First-principles data

The N_i–Ge_Si complex in diamond cubic elemental silicon (No. 227) (charge 0, spin 1/2, about Cs symmetry, nucleus: Si with 1 N at 1.73 Å and 3 Si at 2.29 to 2.66 Å, with the most spin) was studied in DFT-HSE06 (remark: the isotropic part lacks core polarization), where its isotropic HFCC of ²⁹Si equals -170 MHz and its ²⁹Si anisotropic HFCC A_aniso (A∥ = A_iso + 2A_aniso) equals -49.7 MHz.
The H_i defect in alpha-quartz silicon(IV) oxide (charge 0, spin 1/2, about C2 symmetry, nucleus: Si with 4 O at 1.61 to 1.62 Å, 2.47 Å from the atom with the most spin, mean of 2 alike) was studied in PBEsol on HSE06 geometries (remark: this charge is never the stable one; the isotropic part lacks core polarization), where its isotropic HFCC of ²⁹Si equals 3.73 MHz and its ²⁹Si anisotropic HFCC A_aniso (A∥ = A_iso + 2A_aniso) equals -0.66 MHz.
P on Si's site next to interstitial H in zinc-blende SiGe (F-43m) (an ordered alloy, charge +1, spin 1/2, about C3v symmetry, nucleus: Si with 4 Ge at 2.38 to 2.40 Å, 6.57 Å from the atom with the most spin, mean of 3 alike) was studied in DFT-HSE06 (remark: this charge is never the stable one; rough, as it's sensitive to the k-mesh; the isotropic part lacks core polarization), where its isotropic HFCC of ²⁹Si equals -10.5 MHz and its ²⁹Si anisotropic HFCC A_aniso (A∥ = A_iso + 2A_aniso) equals 0.31 MHz.
Within PBEsol on HSE06 geometries, the C_i–As_Si complex in 4H-carborundum (4H polytype, charge 0, spin 1/2, on the hexagonal site of Si, about Cs symmetry, nucleus: Si with 5 C at 1.85 to 2.16 Å, 2.16 Å from the atom with the most spin, mean of 2 alike) (remark: the isotropic part lacks core polarization) is found to have an isotropic HFCC of ²⁹Si of -44.7 MHz and a ²⁹Si anisotropic HFCC A_aniso (A∥ = A_iso + 2A_aniso) of -2.37 MHz.
Within PBEsol on HSE06 geometries, C on N's site next to P on Si's site in beta-Si3N4 (P63/m) (charge -1, spin 1/2, on the N site with 3 Si at a mean 1.74 Å, about Cs symmetry, nucleus: Si with 4 N at 1.68 to 1.74 Å, 3.0 Å from the atom with the most spin, mean of 2 alike) (remark: this charge is never the stable one; the isotropic part lacks core polarization) is found to have an isotropic HFCC of ²⁹Si of -94.3 MHz and a ²⁹Si anisotropic HFCC A_aniso (A∥ = A_iso + 2A_aniso) of -6.20 MHz.
The Vac_Si–Vac_O complex in disilicon dinitride oxide (Si2N2O) (No. 36) (charge -1, spin 1/2, about C1 symmetry, nucleus: Si with 3 N at 1.63 to 1.78 Å and 1 O at 1.67 Å, 4.45 Å from the atom with the most spin) was studied in DD-PBE0 on HSE06 geometries (remark: the isotropic part lacks core polarization), where its isotropic HFCC of ²⁹Si equals -7.86 MHz and its ²⁹Si anisotropic HFCC A_aniso (A∥ = A_iso + 2A_aniso) equals -1.05 MHz.